First-principles data

According to DFT (r2SCAN), Ir3Si (space group I4/mcm, No. 140) (-2% (110) biaxial strain) has a mean atomic volume of 13.5 Å³/atom.

According to DD-RSH-CAM, H-type La2Si2O7 (uniaxial strain ε = +0.8% along [010]) has a computed energy gap of 8.57 eV.

According to DFT-PBEsol, Cs2FeH4 (space group I4/mmm, No. 139) has a ρ_calc of 3.343 g/cm³, an average distance from each atom to its closest neighbor of 2.034 Å, an a-axis lattice constant of 6.334 Å, a c-axis lattice parameter of 8.064 Å and a mean distance between the iron site and the 4 closest atoms of 1.617 Å.

According to mBEEF, TaAlSi (space group P3112) has a near-Fermi-level density of states (DOS, window half-width ≈ 0.2 eV) of 0.416 states/eV per atom.

According to DFT (r2SCAN), MoMnIrGe (space group F-43m, No. 216) (uniaxial strain ε = +2% along [001]) (remark: doubtful) has a computed energy gap of 0.00 eV.

According to DFT-PBEsol, AuSbS2 (space group Pnma, No. 62) (P = 3 GPa) has a mean atomic volume of 21.4 Å³/atom.

At the DFT (r2SCAN) level, NaBiSn2O6 (space group P4/mmm, No. 123) shows a ρ_calc of 7.156 g/cm³, an average distance from each atom to its closest neighbor of 2.170 Å, an a-axis lattice constant of 4.026 Å, a c-axis lattice parameter of 8.096 Å and a mean distance between the bismuth site and the 12 closest atoms of 2.743 Å.

At the DFT (LDA) level, PdPtCu2O4 (space group P2/m) shows a near-Fermi-level density of states (DOS, window half-width ≈ 0.2 eV) of 0.745 states/eV per atom.

According to SevenNet-l3i5 (machine-learned potential), CeSeF (space group P63/mmc) has a mean atomic volume of 20.2 Å³/atom.

At the r²SCAN+D3(BJ) level, AgS2TaO7 (space group Cmcm, No. 63) (under biaxial strain of +1.6% in the (100) plane, other dimensions fixed) (remark: doubtful) shows an electron effective mass m* of 2.23 m_e.

At the optB88-vdW level, Zr3Ni2Cu (space group Cmmm, No. 65) shows a formation energy from the elements of -0.27 eV per atom.

At the PET-OMat-S (machine-learned potential) level, Ni2PdSn4 (space group R-3m) shows a B_0 of 96 GPa.

At the hybrid DFT (HSE06) level, ZrTa2NiSi4 (space group Pmm2) (at 3 GPa) shows a computed energy gap of 0.00 eV.

According to PET-OMat-S (machine-learned potential), LiCdSeH (space group R-3m, No. 166) has a B_0 of 25 GPa.

At the DFT-PBEsol level, UCu2P2O10 (space group C2/m) (remark: doubtful) shows a hole conductivity effective mass (directional harmonic mean) of 1.967 m_e.

According to PET-OMat-S (machine-learned potential), LiNi2As2 (space group I4/mmm, No. 139) has a formation energy from the elements of -0.37 eV per atom.